Formula, Symmetry, Theory, Largest atomic spin magnetic moment [μ_B]
LiLaNi2F8, I422, PBE+U, 1.840